Simulation summary

Within BEEF-vdW, a neutral B-site vacancy in ScRh3B2 (P6/mmm) (calculated in a cell of 36 atoms) is found to have an average DOS within approximately ±0.4 eV of the Fermi level of 0.446 states/eV per atom.
Ti4AlSiC2 (P-6m2) was studied in N12 (remark: doubtful: it includes the strain energy of another functional's geometry), where its formation enthalpy equals -0.81 eV/atom.
Within r2SCAN, a substitutional Ta impurity at the W site (next to 6 Ti and 8 W) in Ti2W5 (R-3m) (2.86% Ta-doped) is found to have a unit-cell edge length a of 4.487 Å, a lattice constant c of 19.14 Å, an avg. dopant–NN distance (14 neighbors) of 2.940 Å and a volumetric strain based on volume per atom of 0.343 %.
Within r2SCAN, a (001) slab of TlCO2H (approx. thickness 9 Å, Se instead of the outermost O) is found to have an ionization potential (IP) of 5.83 eV.
KRbSn2O3 (R-3m) was studied in SCAN (remark: doubtful: it includes the strain energy of another functional's geometry), where its formation enthalpy equals -1.61 eV/atom.
Within HSE06, BaGaAlTe4(100) surface (P4/nbm) (4.2-Å-thick slab) is found to have an average nearest-neighbor distance of 2.771 Å, a z_max − z_min of the slab's atomic positions of 2.768 Å and a minimum atomic pair distance r_min of 2.641 Å.
La3YSn4 (Cm) was studied in MACE-MPA-0 (machine-learned potential), where its cell volume per atom equals 31.2 A^3/atom.
Within r2SCAN, a neutral Ga-site vacancy (next to 2 N and 2 P) in Ga3N2P (I-4m2) (pure-element reservoirs, 30-atom supercell) is found to have a formation energy E_f of 2.41 eV.
A substitutional O impurity at the C site (next to 3 Hf and 3 W) in Hf2Nb2WC5 (R3m) (1 of 20 replaced) was studied in TM, where its average DOS within approximately ±0.4 eV of the Fermi level equals 0.294 states/eV per atom.
Within PBEsol+DMFT, D03 Fe3Ga (Fm-3m) is found to have a maximum dynamically screened moment of a d shell in the paramagnetic state of 2.270 μB and a maximum instantaneous local moment of a d shell of 2.571 μB.
A sheet of Te2As2S (P-1) (2 layers) was studied in HISS, where its theoretical direct gap Eg,dir equals 0.870 eV.
Experimentally, undoped Al2SiO5 (andalusite, Pnnm) has a band gap of 9.2 eV (300 K, normal-incidence specular reflectance). A substitutional C impurity at the O site (site 4 of 4) in andalusite (Al2SiO5) (1 of 20 replaced) was studied in RS-DDH (remark: doubtful), where its theoretical largest Eg near the Fermi energy equals 4.369 eV.
CoGa2 (Fddd) was studied in PBEsol, where its K0 equals 124 GPa.
Within HSE06, a substitutional Sb impurity at the Ge site (site 2 of 3) in Sn3Si4Ge7 (R3) (1 of 14 replaced) (remark: doubtful: differences from other cells or methods may come from unequal k-meshes, smearings or other settings) is found to have a substitution energy of 1.07 eV.
Within vdW-DF-cx, Pt2Pd7(10-10) surface (P-62m) (6.6-Å-thick slab) is found to have an average DOS within approximately ±0.2 eV of the Fermi level of 2.256 states/eV per atom.
Within PET-OMat-S (machine-learned potential), a neutral N interstitial in CrAl7 (Fm-3m) (32-atom cell, Al-rich) is found to have a formation energy E_f of -0.73 eV.